Relaxed structures from a DFT study of the reaction O-TiBr3* + H2O → O-TiBr2(OH)* + HBr (co-reactant's ligand exchange; following O-H* + TiBr4 → O-TiBr3* + HBr; the grafted Ti is bonded to one O and one OH of the surface) on hydroxylated anatase TiO2(001), with 4.7 terminal OH per nm²

They can include metastable forms and reference structures, such as a clean host or a free molecule. Learned potentials proposed many of the starting structures, and made any amorphous part.

A slab (Br3H11O78Ti37), relaxed in r2SCAN+rVV10 with the first 63 atoms held:
129
Lattice="11.3252 0 0 0 11.3252 0 0 0 30" pbc="T T F"
H 8.209 0.358 6
H 1.219 0.565 6.51
H 5.074 3.08 6.616
O 7.602 0.597 6.709
H 11.316 2.146 6.725
O 0.296 0.587 6.818
O 3.492 0.589 6.821
H 3.692 1.567 6.768
H 7.426 2.144 6.76
O 11.254 3.138 6.787
O 4.137 3.077 6.883
O 7.269 3.125 6.881
O 0.017 5.879 7.621
O 3.733 5.895 7.627
O 7.56 5.909 7.598
O 11.28 9.149 7.622
O 3.805 9.166 7.598
O 7.571 9.197 7.658
Ti 11.31 4.165 8.206
Ti 3.755 10.856 8.22
Ti 7.536 10.867 8.233
Ti 3.772 4.221 8.28
Ti 7.527 4.213 8.252
Ti 11.322 10.812 8.269
Ti -0.001 7.499 8.414
Ti 3.772 7.538 8.405
Ti 7.549 7.511 8.417
O 5.666 11.151 8.643
O 1.909 3.917 8.657
O 9.411 4.004 8.693
O 9.453 11.131 8.65
O 5.644 4.198 8.778
O 5.663 7.532 8.775
O 9.434 7.519 8.785
O 1.884 7.566 8.78
O 1.871 10.9 8.752
O 3.765 3.738 10.233
O 7.541 3.722 10.218
O 11.323 3.737 10.187
O 7.551 11.246 10.197
O 11.315 11.25 10.237
O 3.781 11.277 10.204
O 3.774 7.502 10.328
O 7.546 7.479 10.333
O 11.324 7.494 10.337
Ti 1.874 3.714 10.639
Ti 9.431 3.734 10.633
Ti 5.655 11.305 10.639
Ti 9.438 11.298 10.65
Ti 5.659 3.75 10.664
Ti 1.887 7.501 10.727
Ti 5.658 7.518 10.728
Ti 9.437 7.509 10.728
Ti 1.89 11.271 10.658
O 1.876 1.839 11.058
O 5.665 1.846 11.059
O 9.434 1.844 11.06
O 1.883 5.615 11.093
O 5.657 5.631 11.125
O 9.435 5.617 11.103
O 1.894 9.389 11.119
O 5.66 9.404 11.093
O 9.427 9.398 11.096
O 1.918 11.285 12.641
O 5.648 11.294 12.625
O 9.409 11.294 12.619
O 1.872 3.724 12.67
O 5.66 3.737 12.693
O 9.438 3.725 12.68
O 1.875 7.5 12.697
O 5.667 7.524 12.686
O 9.437 7.516 12.697
Ti 1.894 9.402 13.037
Ti 5.661 9.418 13.03
Ti 9.425 9.411 13.027
Ti 1.905 1.842 13.084
Ti 9.402 1.846 13.088
Ti 5.652 1.854 13.088
Ti 1.886 5.587 13.123
Ti 5.661 5.611 13.126
Ti 9.434 5.585 13.121
O 3.775 9.395 13.434
O 7.545 9.443 13.432
O 11.322 9.475 13.418
O 3.773 1.845 13.506
O 7.534 1.846 13.523
O 11.323 1.817 13.499
O 7.558 5.64 13.55
O 3.766 5.626 13.565
O 11.317 5.648 13.552
O 1.899 1.589 15.027
O 5.636 1.574 15.029
O 9.429 1.559 15.013
O 1.881 9.397 14.986
O 5.661 9.388 14.989
O 9.439 9.444 14.979
O 1.857 5.759 15.1
O 9.446 5.754 15.108
O 5.678 5.888 15.065
Ti 11.321 9.472 15.319
Ti 11.315 1.483 15.422
Ti 3.774 9.371 15.353
Ti 7.547 9.43 15.356
Ti 3.779 1.372 15.495
Ti 7.536 1.414 15.512
Ti 0 6.05 15.527
Ti 7.543 6.081 15.533
Ti 3.773 6.042 15.553
O 11.304 7.734 16.015
O 3.741 7.754 16.149
O 7.613 7.756 16.116
O 3.748 11.034 16.125
O 0.026 11.112 16.086
O 7.532 11.036 16.16
O 11.322 2.914 16.543
O 7.52 2.51 16.86
O 3.777 2.447 16.969
H 7.434 3.502 16.982
H 3.887 4.028 17.032
O 3.847 5.02 16.964
O 7.48 5.043 17.03
O 11.285 5.309 17.312
H 3.199 2.289 17.733
H 7.985 5.219 17.848
H 11.088 6.004 17.957
Ti 11.059 3.45 18.242
Br 10.111 1.395 18.978
Br 1.783 3.458 19.418
Br 9.461 4.794 19.592

A slab (Br3H13O79Ti37), relaxed in r2SCAN+rVV10 with the first 63 atoms held:
132
Lattice="11.3252 0 0 0 11.3252 0 0 0 30" pbc="T T F"
H 8.209 0.358 6
H 1.219 0.565 6.51
H 5.074 3.08 6.616
O 7.602 0.597 6.709
H 11.316 2.146 6.725
O 0.296 0.587 6.818
O 3.492 0.589 6.821
H 3.692 1.567 6.768
H 7.426 2.144 6.76
O 11.254 3.138 6.787
O 4.137 3.077 6.883
O 7.269 3.125 6.881
O 0.017 5.879 7.621
O 3.733 5.895 7.627
O 7.56 5.909 7.598
O 11.28 9.149 7.622
O 3.805 9.166 7.598
O 7.571 9.197 7.658
Ti 11.31 4.165 8.206
Ti 3.755 10.856 8.22
Ti 7.536 10.867 8.233
Ti 3.772 4.221 8.28
Ti 7.527 4.213 8.252
Ti 11.322 10.812 8.269
Ti -0.001 7.499 8.414
Ti 3.772 7.538 8.405
Ti 7.549 7.511 8.417
O 5.666 11.151 8.643
O 1.909 3.917 8.657
O 9.411 4.004 8.693
O 9.453 11.131 8.65
O 5.644 4.198 8.778
O 5.663 7.532 8.775
O 9.434 7.519 8.785
O 1.884 7.566 8.78
O 1.871 10.9 8.752
O 3.765 3.738 10.233
O 7.541 3.722 10.218
O 11.323 3.737 10.187
O 7.551 11.246 10.197
O 11.315 11.25 10.237
O 3.781 11.277 10.204
O 3.774 7.502 10.328
O 7.546 7.479 10.333
O 11.324 7.494 10.337
Ti 1.874 3.714 10.639
Ti 9.431 3.734 10.633
Ti 5.655 11.305 10.639
Ti 9.438 11.298 10.65
Ti 5.659 3.75 10.664
Ti 1.887 7.501 10.727
Ti 5.658 7.518 10.728
Ti 9.437 7.509 10.728
Ti 1.89 11.271 10.658
O 1.876 1.839 11.058
O 5.665 1.846 11.059
O 9.434 1.844 11.06
O 1.883 5.615 11.093
O 5.657 5.631 11.125
O 9.435 5.617 11.103
O 1.894 9.389 11.119
O 5.66 9.404 11.093
O 9.427 9.398 11.096
O 1.898 11.281 12.649
O 5.652 11.3 12.633
O 9.441 11.291 12.632
O 1.867 3.72 12.671
O 5.67 3.73 12.693
O 9.435 3.722 12.679
O 1.889 7.494 12.692
O 5.65 7.532 12.672
O 9.422 7.507 12.69
Ti 1.887 9.403 13.038
Ti 5.654 9.426 13.029
Ti 9.43 9.41 13.027
Ti 1.898 1.847 13.092
Ti 5.671 1.862 13.106
Ti 9.449 1.851 13.101
Ti 1.878 5.591 13.124
Ti 5.642 5.62 13.104
Ti 9.421 5.587 13.112
O 3.771 9.385 13.437
O 7.542 9.421 13.424
O 11.322 9.371 13.419
O 0.009 1.802 13.511
O 3.783 1.826 13.525
O 7.559 1.81 13.545
O 3.761 5.589 13.55
O 7.538 5.629 13.524
O 11.303 5.618 13.568
O 1.892 1.648 15.046
O 5.658 6.04 15.001
O 1.88 9.413 14.99
O 5.659 9.438 14.986
O 9.433 9.442 14.972
O 5.665 1.706 15.073
O 9.469 1.667 15.061
O 1.88 5.822 15.08
O 9.386 5.798 15.094
Ti 7.545 9.449 15.34
Ti 11.318 9.367 15.332
Ti 3.769 9.398 15.354
Ti 0.02 1.391 15.493
Ti 3.789 1.427 15.514
Ti 7.566 1.456 15.527
Ti 11.308 6.027 15.534
Ti 3.769 6.076 15.524
Ti 7.53 6.125 15.477
O 11.288 7.735 16.113
O 3.75 7.781 16.148
O 7.571 7.797 16.109
O 11.323 11.049 16.064
O 3.775 11.085 16.096
O 7.555 11.094 16.124
H 7.406 3.511 16.928
O 4 5.011 16.911
O 7.193 5.033 16.936
O 3.716 2.47 17.02
O 7.624 2.53 16.961
H 0.13 4.004 16.999
H 3.856 4.028 17.044
O 11.276 4.97 16.958
O 0.108 2.334 17.073
H 6.28 5.109 17.264
H 3.259 2.071 17.787
H 8.796 2.829 18.168
H 9.689 4.072 18.541
Ti 11.26 1.898 18.822
O 9.502 3.153 18.782
Br 1.898 0.481 18.982
Br 9.68 0.188 19.278
Br 0.766 3.586 20.265

A slab (Br3H13O79Ti37), relaxed in r2SCAN+rVV10 with the first 63 atoms held:
132
Lattice="11.3252 0 0 0 11.3252 0 0 0 30" pbc="T T F"
H 8.209 0.358 6
H 1.219 0.565 6.51
H 5.074 3.08 6.616
O 7.602 0.597 6.709
H 11.316 2.146 6.725
O 0.296 0.587 6.818
O 3.492 0.589 6.821
H 3.692 1.567 6.768
H 7.426 2.144 6.76
O 11.254 3.138 6.787
O 4.137 3.077 6.883
O 7.269 3.125 6.881
O 0.017 5.879 7.621
O 3.733 5.895 7.627
O 7.56 5.909 7.598
O 11.28 9.149 7.622
O 3.805 9.166 7.598
O 7.571 9.197 7.658
Ti 11.31 4.165 8.206
Ti 3.755 10.856 8.22
Ti 7.536 10.867 8.233
Ti 3.772 4.221 8.28
Ti 7.527 4.213 8.252
Ti 11.322 10.812 8.269
Ti -0.001 7.499 8.414
Ti 3.772 7.538 8.405
Ti 7.549 7.511 8.417
O 5.666 11.151 8.643
O 1.909 3.917 8.657
O 9.411 4.004 8.693
O 9.453 11.131 8.65
O 5.644 4.198 8.778
O 5.663 7.532 8.775
O 9.434 7.519 8.785
O 1.884 7.566 8.78
O 1.871 10.9 8.752
O 3.765 3.738 10.233
O 7.541 3.722 10.218
O 11.323 3.737 10.187
O 7.551 11.246 10.197
O 11.315 11.25 10.237
O 3.781 11.277 10.204
O 3.774 7.502 10.328
O 7.546 7.479 10.333
O 11.324 7.494 10.337
Ti 1.874 3.714 10.639
Ti 9.431 3.734 10.633
Ti 5.655 11.305 10.639
Ti 9.438 11.298 10.65
Ti 5.659 3.75 10.664
Ti 1.887 7.501 10.727
Ti 5.658 7.518 10.728
Ti 9.437 7.509 10.728
Ti 1.89 11.271 10.658
O 1.876 1.839 11.058
O 5.665 1.846 11.059
O 9.434 1.844 11.06
O 1.883 5.615 11.093
O 5.657 5.631 11.125
O 9.435 5.617 11.103
O 1.894 9.389 11.119
O 5.66 9.404 11.093
O 9.427 9.398 11.096
O 1.909 11.295 12.647
O 5.661 11.283 12.594
O 9.4 11.297 12.622
O 1.866 3.727 12.669
O 5.662 3.734 12.693
O 9.44 3.728 12.68
O 1.883 7.507 12.695
O 5.665 7.521 12.697
O 9.443 7.514 12.698
Ti 1.892 9.41 13.04
Ti 5.663 9.409 13.032
Ti 9.429 9.412 13.031
Ti 5.653 1.83 13.062
Ti 1.894 1.857 13.085
Ti 9.395 1.851 13.087
Ti 1.886 5.599 13.127
Ti 5.662 5.595 13.133
Ti 9.451 5.589 13.128
O 3.778 9.435 13.435
O 7.547 9.443 13.436
O 11.323 9.481 13.42
O 11.313 1.81 13.51
O 3.766 1.858 13.491
O 7.527 1.871 13.509
O 3.778 5.634 13.563
O 7.562 5.65 13.569
O 11.321 5.641 13.551
O 5.636 1.333 14.931
O 9.391 1.577 15.026
O 1.885 9.403 14.985
O 5.663 9.411 14.99
O 9.44 9.433 14.981
O 1.906 1.67 15.057
O 9.46 5.744 15.127
O 1.878 5.804 15.078
O 5.672 5.783 15.109
Ti 0.001 9.479 15.327
Ti 11.295 1.502 15.428
Ti 3.776 9.416 15.354
Ti 7.55 9.42 15.357
Ti 3.776 1.39 15.453
Ti 7.505 1.38 15.482
Ti 7.552 6.049 15.543
Ti 0.003 6.057 15.556
Ti 3.774 6.059 15.555
O 11.32 7.752 16.012
O 7.584 7.732 16.097
O 3.772 7.756 16.11
O 0.026 11.128 16.083
O 3.728 11.052 16.145
O 7.554 11.023 16.174
O 11.223 2.964 16.476
O 7.175 2.526 16.78
O 4.179 2.601 16.762
H 7.356 3.506 16.947
H 5.129 2.605 16.997
O 7.56 5.003 17.048
H 3.743 4.165 17.128
O 3.69 5.154 17.098
O 0.173 5.313 17.28
H 8.109 5.179 17.841
H 0.728 5.919 17.89
Ti 11.058 3.521 18.194
H 2.633 6.123 18.316
O 1.874 6.65 18.638
Br 9.869 1.537 18.835
Br 1.772 3.228 19.32
Br 9.602 4.955 19.583
H 1.828 6.491 19.586

A slab (Br3H13O79Ti37), relaxed in r2SCAN+rVV10 with the first 63 atoms held:
132
Lattice="11.3252 0 0 0 11.3252 0 0 0 30" pbc="T T F"
H 8.209 0.358 6
H 1.219 0.565 6.51
H 5.074 3.08 6.616
O 7.602 0.597 6.709
H 11.316 2.146 6.725
O 0.296 0.587 6.818
O 3.492 0.589 6.821
H 3.692 1.567 6.768
H 7.426 2.144 6.76
O 11.254 3.138 6.787
O 4.137 3.077 6.883
O 7.269 3.125 6.881
O 0.017 5.879 7.621
O 3.733 5.895 7.627
O 7.56 5.909 7.598
O 11.28 9.149 7.622
O 3.805 9.166 7.598
O 7.571 9.197 7.658
Ti 11.31 4.165 8.206
Ti 3.755 10.856 8.22
Ti 7.536 10.867 8.233
Ti 3.772 4.221 8.28
Ti 7.527 4.213 8.252
Ti 11.322 10.812 8.269
Ti -0.001 7.499 8.414
Ti 3.772 7.538 8.405
Ti 7.549 7.511 8.417
O 5.666 11.151 8.643
O 1.909 3.917 8.657
O 9.411 4.004 8.693
O 9.453 11.131 8.65
O 5.644 4.198 8.778
O 5.663 7.532 8.775
O 9.434 7.519 8.785
O 1.884 7.566 8.78
O 1.871 10.9 8.752
O 3.765 3.738 10.233
O 7.541 3.722 10.218
O 11.323 3.737 10.187
O 7.551 11.246 10.197
O 11.315 11.25 10.237
O 3.781 11.277 10.204
O 3.774 7.502 10.328
O 7.546 7.479 10.333
O 11.324 7.494 10.337
Ti 1.874 3.714 10.639
Ti 9.431 3.734 10.633
Ti 5.655 11.305 10.639
Ti 9.438 11.298 10.65
Ti 5.659 3.75 10.664
Ti 1.887 7.501 10.727
Ti 5.658 7.518 10.728
Ti 9.437 7.509 10.728
Ti 1.89 11.271 10.658
O 1.876 1.839 11.058
O 5.665 1.846 11.059
O 9.434 1.844 11.06
O 1.883 5.615 11.093
O 5.657 5.631 11.125
O 9.435 5.617 11.103
O 1.894 9.389 11.119
O 5.66 9.404 11.093
O 9.427 9.398 11.096
O 1.911 11.284 12.64
O 5.657 11.296 12.627
O 9.405 11.292 12.617
O 1.874 3.723 12.669
O 5.653 3.738 12.694
O 9.443 3.725 12.679
O 1.874 7.5 12.698
O 5.663 7.527 12.683
O 9.439 7.513 12.697
Ti 1.888 9.401 13.037
Ti 5.664 9.422 13.03
Ti 9.42 9.409 13.03
Ti 1.902 1.84 13.083
Ti 9.404 1.843 13.086
Ti 5.661 1.86 13.09
Ti 1.879 5.584 13.122
Ti 5.664 5.618 13.127
Ti 9.436 5.582 13.12
O 3.773 9.406 13.432
O 7.543 9.435 13.437
O 11.318 9.473 13.42
O 3.775 1.835 13.504
O 11.323 1.821 13.498
O 7.536 1.854 13.526
O 7.559 5.629 13.543
O 3.759 5.63 13.565
O 11.323 5.643 13.558
O 9.432 1.534 15.005
O 1.898 1.588 15.023
O 5.639 1.602 15.04
O 5.666 5.934 15.049
O 1.88 9.392 14.985
O 5.655 9.397 14.988
O 9.436 9.437 14.983
O 1.863 5.736 15.115
O 9.449 5.749 15.104
Ti 3.772 9.386 15.345
Ti 11.318 9.465 15.321
Ti 11.312 1.48 15.423
Ti 7.544 9.429 15.366
Ti 3.78 1.383 15.481
Ti 7.544 1.417 15.521
Ti 0.002 6.035 15.544
Ti 3.773 6.059 15.535
Ti 7.56 6.086 15.529
O 11.309 7.721 16.015
O 3.735 7.752 16.136
O 7.584 7.768 16.132
O 3.748 11.045 16.118
O 0.033 11.102 16.082
O 7.524 11.041 16.168
O 11.309 2.914 16.531
O 3.748 2.491 16.938
O 7.59 2.518 16.866
H 7.547 3.522 16.966
H 3.867 4.046 16.986
O 3.893 5.047 16.998
O 7.453 5.037 16.977
O 11.263 5.296 17.326
H 3.112 2.363 17.663
H 6.88 5.294 17.782
H 10.997 5.975 17.965
Ti 11.056 3.419 18.255
H 4.995 5.453 18.363
O 5.824 5.668 18.838
Br 10.229 1.295 18.955
Br 1.813 3.467 19.404
Br 9.478 4.666 19.625
H 5.848 5.116 19.625

A slab (Br3H13O79Ti37), relaxed in r2SCAN+rVV10 with the first 63 atoms held:
132
Lattice="11.3252 0 0 0 11.3252 0 0 0 30" pbc="T T F"
H 8.209 0.358 6
H 1.219 0.565 6.51
H 5.074 3.08 6.616
O 7.602 0.597 6.709
H 11.316 2.146 6.725
O 0.296 0.587 6.818
O 3.492 0.589 6.821
H 3.692 1.567 6.768
H 7.426 2.144 6.76
O 11.254 3.138 6.788
O 4.137 3.077 6.883
O 7.269 3.125 6.881
O 0.017 5.879 7.621
O 3.733 5.895 7.627
O 7.56 5.909 7.598
O 11.28 9.149 7.622
O 3.805 9.166 7.598
O 7.571 9.197 7.658
Ti 11.31 4.165 8.206
Ti 3.755 10.856 8.22
Ti 7.536 10.867 8.233
Ti 3.772 4.221 8.28
Ti 7.527 4.213 8.252
Ti 11.322 10.812 8.269
Ti -0.001 7.499 8.414
Ti 3.772 7.538 8.405
Ti 7.549 7.511 8.417
O 9.453 11.131 8.65
O 5.666 11.151 8.643
O 1.91 3.917 8.657
O 9.411 4.004 8.693
O 5.644 4.198 8.778
O 5.663 7.532 8.775
O 9.434 7.519 8.785
O 1.884 7.566 8.78
O 1.871 10.9 8.752
O 3.765 3.738 10.233
O 7.541 3.722 10.218
O 11.323 3.737 10.187
O 7.551 11.246 10.197
O 11.315 11.25 10.237
O 3.781 11.277 10.204
O 3.774 7.502 10.328
O 7.546 7.479 10.333
O 11.324 7.494 10.337
Ti 1.874 3.714 10.639
Ti 9.431 3.734 10.633
Ti 5.655 11.305 10.639
Ti 9.438 11.298 10.65
Ti 5.659 3.75 10.664
Ti 1.887 7.501 10.727
Ti 5.658 7.518 10.728
Ti 9.437 7.51 10.728
Ti 1.89 11.271 10.658
O 1.876 1.839 11.058
O 5.665 1.846 11.06
O 9.434 1.844 11.06
O 1.883 5.615 11.093
O 5.657 5.632 11.125
O 9.435 5.617 11.103
O 1.894 9.389 11.119
O 5.66 9.404 11.093
O 9.427 9.398 11.096
O 5.642 11.29 12.624
O 9.443 11.302 12.636
O 1.925 3.722 12.65
O 5.668 3.731 12.696
O 9.384 3.722 12.661
O 1.873 7.495 12.7
O 5.663 7.529 12.683
O 9.438 7.507 12.697
O 1.883 11.292 12.656
Ti 1.853 9.399 13.046
Ti 5.649 9.419 13.028
Ti 9.448 9.408 13.032
Ti 5.657 1.85 13.085
Ti 1.929 1.851 13.081
Ti 9.389 1.855 13.095
Ti 1.893 5.584 13.116
Ti 5.665 5.614 13.113
Ti 9.432 5.581 13.109
O 3.76 9.389 13.439
O 7.539 9.437 13.422
O 11.316 9.428 13.413
O 3.781 1.796 13.498
O 7.531 1.787 13.517
O 0.003 1.903 13.503
O 3.783 5.642 13.541
O 11.316 5.575 13.511
O 7.554 5.663 13.533
O 5.639 1.642 15.042
O 1.862 9.413 15.009
O 5.652 9.409 15
O 9.432 9.432 14.976
O 1.922 1.806 15.051
O 9.419 1.782 15.051
O 1.883 5.66 15.078
O 9.425 5.653 15.11
O 5.686 5.887 15.057
Ti 3.755 9.379 15.339
Ti 7.541 9.429 15.326
Ti 0.009 1.732 15.393
Ti 11.309 9.494 15.365
Ti 3.785 1.419 15.514
Ti 7.539 1.438 15.529
Ti 11.32 5.891 15.486
Ti 3.776 6.029 15.525
Ti 7.545 6.073 15.511
O 11.313 7.596 15.716
O 0.002 11.28 15.678
O 3.72 7.749 16.117
O 7.642 7.758 16.1
O 3.722 11.074 16.088
O 7.579 11.053 16.131
O 11.302 3.496 16.265
O 3.882 5.002 16.929
O 7.455 2.45 16.952
H 7.361 3.439 17.027
O 7.442 5.032 17.016
O 3.815 2.43 17.05
H 3.9 4.015 17.068
O 0.098 5.643 17.482
O 10.955 9.477 17.507
H 8.072 5.122 17.749
H 3.315 2.158 17.831
H 10.266 8.889 17.834
H 10.799 10.37 17.859
Ti 0.111 3.762 18.039
H 0.482 6.336 18.03
Br 0.501 1.29 18.337
Br 9.452 3.902 19.351
Br 1.987 4.246 19.459

A slab (Br2H12O79Ti37), relaxed in r2SCAN+rVV10 with the first 63 atoms held:
130
Lattice="11.3252 0 0 0 11.3252 0 0 0 30" pbc="T T F"
H 8.209 0.358 6
H 1.219 0.565 6.51
H 5.074 3.08 6.616
O 7.602 0.597 6.709
H 11.316 2.146 6.725
O 0.296 0.587 6.818
O 3.492 0.589 6.821
H 3.692 1.567 6.768
H 7.426 2.144 6.76
O 11.254 3.138 6.787
O 4.137 3.077 6.883
O 7.269 3.125 6.881
O 0.017 5.879 7.621
O 3.733 5.895 7.627
O 7.56 5.909 7.598
O 11.28 9.149 7.622
O 3.805 9.166 7.598
O 7.571 9.197 7.658
Ti 11.31 4.165 8.206
Ti 3.755 10.856 8.22
Ti 7.536 10.867 8.233
Ti 3.772 4.221 8.28
Ti 7.527 4.213 8.252
Ti 11.322 10.812 8.269
Ti -0.001 7.499 8.414
Ti 3.772 7.538 8.405
Ti 7.549 7.511 8.417
O 5.666 11.151 8.643
O 1.909 3.917 8.657
O 9.411 4.004 8.693
O 9.453 11.131 8.65
O 5.644 4.198 8.778
O 5.663 7.532 8.775
O 9.434 7.519 8.785
O 1.884 7.566 8.78
O 1.871 10.9 8.752
O 3.765 3.738 10.233
O 7.541 3.722 10.218
O 11.323 3.737 10.187
O 7.551 11.246 10.197
O 11.315 11.25 10.237
O 3.781 11.277 10.204
O 3.774 7.502 10.328
O 7.546 7.479 10.333
O 11.324 7.494 10.337
Ti 1.874 3.714 10.639
Ti 9.431 3.734 10.633
Ti 5.655 11.305 10.639
Ti 9.438 11.298 10.65
Ti 5.659 3.75 10.664
Ti 1.887 7.501 10.727
Ti 5.658 7.518 10.728
Ti 9.437 7.509 10.728
Ti 1.89 11.271 10.658
O 1.876 1.839 11.058
O 5.665 1.846 11.059
O 9.434 1.844 11.06
O 1.883 5.615 11.093
O 5.657 5.631 11.125
O 9.435 5.617 11.103
O 1.894 9.389 11.119
O 5.66 9.404 11.093
O 9.427 9.398 11.096
O 1.918 11.287 12.64
O 5.649 11.294 12.626
O 9.401 11.293 12.615
O 1.882 3.726 12.671
O 5.657 3.739 12.691
O 9.432 3.727 12.681
O 1.877 7.502 12.696
O 5.667 7.521 12.69
O 9.437 7.516 12.695
Ti 1.888 9.404 13.036
Ti 5.659 9.418 13.029
Ti 9.422 9.411 13.026
Ti 1.907 1.841 13.085
Ti 9.398 1.844 13.086
Ti 5.652 1.853 13.09
Ti 1.886 5.587 13.12
Ti 5.667 5.608 13.129
Ti 9.437 5.586 13.121
O 3.773 9.405 13.43
O 7.541 9.442 13.43
O 11.319 9.487 13.414
O 3.774 1.846 13.509
O 11.322 1.828 13.494
O 7.528 1.851 13.523
O 11.322 5.65 13.539
O 3.775 5.639 13.571
O 7.557 5.643 13.562
O 9.42 1.523 14.998
O 1.901 1.581 15.029
O 5.634 1.58 15.035
O 1.88 9.396 14.984
O 5.657 9.365 14.986
O 9.433 9.433 14.976
O 1.866 5.765 15.093
O 5.677 5.819 15.1
O 9.453 5.764 15.106
Ti 3.77 9.372 15.346
Ti 11.317 9.488 15.317
Ti 11.309 1.492 15.414
Ti 7.544 9.411 15.352
Ti 3.778 1.37 15.5
Ti 7.535 1.395 15.513
Ti 0.001 6.074 15.521
Ti 3.773 6.037 15.55
Ti 7.551 6.053 15.552
O 11.301 7.755 16.013
O 3.739 7.734 16.134
O 7.601 7.733 16.115
O 3.756 11.022 16.12
O 0.012 11.115 16.086
O 7.52 11.016 16.154
O 11.27 2.942 16.48
O 7.552 2.467 16.881
O 3.778 2.447 16.966
H 7.508 3.459 17.008
H 3.989 4.043 16.99
O 3.792 5.019 17.013
O 7.572 5.016 17.057
O 0.039 5.371 17.293
H 3.098 2.441 17.664
H 8.154 5.146 17.83
H 11.127 6.035 17.955
Ti 0.131 3.46 18.211
H 2.385 4.493 18.163
O 1.851 3.791 18.586
Br 11.274 1.299 19.21
Br 9.708 4.514 19.61

A slab (Br2H12O79Ti37), relaxed in r2SCAN+rVV10 with the first 63 atoms held:
130
Lattice="11.3252 0 0 0 11.3252 0 0 0 30" pbc="T T F"
H 8.209 0.358 6
H 1.219 0.565 6.51
H 5.074 3.08 6.616
O 7.602 0.597 6.709
H 11.316 2.146 6.725
O 0.296 0.587 6.818
O 3.492 0.589 6.821
H 3.692 1.567 6.768
H 7.426 2.144 6.76
O 11.254 3.138 6.787
O 4.137 3.077 6.883
O 7.269 3.125 6.881
O 0.017 5.879 7.621
O 3.733 5.895 7.627
O 7.56 5.909 7.598
O 11.28 9.149 7.622
O 3.805 9.166 7.598
O 7.571 9.197 7.658
Ti 11.31 4.165 8.206
Ti 3.755 10.856 8.22
Ti 7.536 10.867 8.233
Ti 3.772 4.221 8.28
Ti 7.527 4.213 8.252
Ti 11.322 10.812 8.269
Ti -0.001 7.499 8.414
Ti 3.772 7.538 8.405
Ti 7.549 7.511 8.417
O 5.666 11.151 8.643
O 1.909 3.917 8.657
O 9.411 4.004 8.693
O 9.453 11.131 8.65
O 5.644 4.198 8.778
O 5.663 7.532 8.775
O 9.434 7.519 8.785
O 1.884 7.566 8.78
O 1.871 10.9 8.752
O 3.765 3.738 10.233
O 7.541 3.722 10.218
O 11.323 3.737 10.187
O 7.551 11.246 10.197
O 11.315 11.25 10.237
O 3.781 11.277 10.204
O 3.774 7.502 10.328
O 7.546 7.479 10.333
O 11.324 7.494 10.337
Ti 1.874 3.714 10.639
Ti 9.431 3.734 10.633
Ti 5.655 11.305 10.639
Ti 9.438 11.298 10.65
Ti 5.659 3.75 10.664
Ti 1.887 7.501 10.727
Ti 5.658 7.518 10.728
Ti 9.437 7.509 10.728
Ti 1.89 11.271 10.658
O 1.876 1.839 11.058
O 5.665 1.846 11.059
O 9.434 1.844 11.06
O 1.883 5.615 11.093
O 5.657 5.631 11.125
O 9.435 5.617 11.103
O 1.894 9.389 11.119
O 5.66 9.404 11.093
O 9.427 9.398 11.096
O 1.925 11.286 12.637
O 5.646 11.293 12.627
O 9.41 11.297 12.623
O 1.886 3.726 12.671
O 5.66 3.738 12.691
O 9.43 3.728 12.679
O 1.876 7.501 12.699
O 5.663 7.519 12.69
O 9.437 7.516 12.69
Ti 1.889 9.402 13.036
Ti 5.66 9.418 13.028
Ti 9.424 9.412 13.025
Ti 1.917 1.838 13.084
Ti 9.408 1.848 13.097
Ti 5.661 1.854 13.089
Ti 1.873 5.584 13.126
Ti 5.665 5.608 13.128
Ti 9.434 5.588 13.113
O 3.774 9.396 13.433
O 7.541 9.442 13.425
O 11.321 9.491 13.408
O 0.007 1.834 13.507
O 3.782 1.849 13.508
O 7.536 1.841 13.522
O 11.318 5.649 13.536
O 3.768 5.638 13.579
O 7.55 5.646 13.552
O 1.915 1.557 15.02
O 5.643 1.585 15.032
O 9.431 1.601 15.021
O 1.882 9.416 14.987
O 5.658 9.36 14.985
O 9.432 9.406 14.971
O 1.853 5.743 15.111
O 5.678 5.804 15.103
O 9.44 5.787 15.084
Ti 3.771 9.359 15.344
Ti 7.546 9.406 15.347
Ti 11.317 9.506 15.311
Ti 0.01 1.546 15.43
Ti 3.79 1.356 15.497
Ti 7.544 1.402 15.518
Ti 3.768 6.015 15.546
Ti 7.547 6.052 15.544
Ti 11.307 6.075 15.525
O 11.324 7.758 15.999
O 3.734 7.715 16.125
O 7.591 7.731 16.115
O 3.778 11.014 16.119
O 7.539 11.018 16.139
O 11.292 11.136 16.052
O 0.053 3.067 16.409
O 7.509 2.448 16.908
O 3.764 2.413 16.988
H 7.494 3.439 17.029
H 3.922 3.984 17.015
O 3.806 4.978 17
O 7.619 5.005 17.049
O 11.181 5.422 17.314
H 3.194 2.129 17.728
H 8.29 5.103 17.744
H 11.264 6.125 17.971
Ti 0.362 3.546 18.156
H 2.546 4.786 18.187
O 1.828 4.366 18.712
Br 1.076 1.286 18.793
Br 9.788 3.817 19.604
